{"compound": "(100) NiCr2S4 surface", "space_group": "C2/m, monoclinic", "system": "terminated by a half layer of Ni over S", "method": "DFT (r2SCAN)", "surface energy [J/m^2]": 0.86}
{"compound": "MnPSe3", "space_group": "R-3, rhombohedral", "method": "hybrid DFT (HSE06)", "calculated Eg (1L) [eV]": 2.49}
{"compound": "diamond cubic Si", "space_group": "Fd-3m, cubic", "system": "Ni–Sn defect pair (Ni_i–Sn_Si)", "method": "hybrid DFT (HSE06)", "remark": "Sn_Si–Ni_i(0) is lower with its parts further apart", "transition level ε(+/0) measured from the VBM [eV]": 0.13, "transition level ε(+/0) measured down from the CBM [eV]": 1.01}
{"compound": "La3HfBi5", "space_group": "P63/mcm", "system": "(11-20) surface, ending in La over Bi, 2 La, 2 Bi and Hf2Bi4", "method": "r²SCAN+rVV10", "surface energy [J/m^2]": 0.90}
{"compound": "(001) orthorhombic NiSi surface", "space_group": "Pnma, orthorhombic", "system": "terminated by Si over Ni", "method": "DFT (r2SCAN)", "mean in-plane tensile surface stress [N/m]": 0.3}
{"compound": "(10-11) LaTiGe3 surface", "space_group": "P63/mmc, hexagonal", "system": "terminated by Ge over La", "method": "DFT (r2SCAN)", "WF [eV]": 3.51}
{"compound": "U4Tc7Si6", "space_group": "Im-3m", "method": "DFT (r2SCAN)", "enthalpy of formation [eV per atom]": -0.60}
{"compound": "LiMg2Tl", "space_group": "Fm-3m", "system": "(110) surface, ending in LiMg2Tl over LiMg2Tl", "method": "DFT (r2SCAN)", "WF [eV]": 3.79}
{"compound": "(0001) Bi2S3 surface", "space_group": "R-3m, rhombohedral", "system": "terminated by S over Bi, from the bulk band edges", "method": "hybrid DFT (HSE06)", "ionization potential (IP) [eV]": 6.54}
{"compound": "Sr6Y2Al4O15", "space_group": "C2, monoclinic", "system": "F replacing O (F_O), Wyckoff 4c, x = 0.07, y = 0.61, z = 0.69, in the chemical potential limit that most favors the defect", "method": "r²SCAN with HSE06 band edges", "remark": "further charges may be stable", "formation energy in the +1 charge state with the Fermi level at the valence band maximum [eV]": -3.77, "formation energy in the -1 charge state with the Fermi level at the valence band maximum [eV]": 6.42}
{"compound": "LuxY1−xVO3 (x = 0.625)", "space_group": "Pnma, orthorhombic", "system": "statistically disordered mixed crystal", "method": "r²SCAN+U", "mean atomic volume [Å³/atom]": 11.1}
{"compound": "alpha-Al2O3", "space_group": "R-3c", "system": "C on Al's site next to interstitial H", "method": "hybrid DFT (HSE06)", "remark": "C_Al–H_i(-2) has rearranged away from the named sites", "defect magnetic moment μ in the q = -2 state [μ_B]": 0}
{"compound": "Cs3Pr2PmS6", "space_group": "C2/m", "system": "Pm on Pr's site, in the growth that favours it most", "method": "r²SCAN+rVV10 with HSE06 band edges", "formation energy in the +2 charge state with the Fermi level at the valence band maximum [eV]": -0.12, "formation energy in the +1 charge state with the Fermi level at the valence band maximum [eV]": -0.12, "formation energy in the 0 charge state with the Fermi level at the valence band maximum [eV]": 0.00}
{"compound": "InSbS3", "space_group": "Pnma", "system": "(102) surface, ending in S over InSbS", "method": "r²SCAN+rVV10", "perpendicular relaxation of the outermost sulfur atoms away from the slab's central plane [Å]": -0.08}
{"compound": "(101) B19 MoIr surface", "space_group": "Pmma, orthorhombic", "system": "terminated by Mo over Ir", "method": "DFT (r2SCAN)", "WF [eV]": 4.42}
{"compound": "(100) CaFe2O4 surface", "space_group": "Pnma, orthorhombic", "system": "terminated by Ca over O", "method": "r²SCAN+U", "surface energy [J/m^2]": 1.41}